{"compound": "Ta2ScYO8", "space_group": "P2", "system": "F_{O} center (next to 2 Ta and 1 Y), doped with 12.5% fluorine", "method": "r2SCAN", "lattice constant a [angstrom]": 4.984, "cell parameter along the b axis [angstrom]": 5.615, "unit-cell edge length c [angstrom]": 5.260, "⟨d⟩ from the doped site to its 3 NNs [angstrom]": 2.232, "relative change in mean atomic volume [%]": 0.304}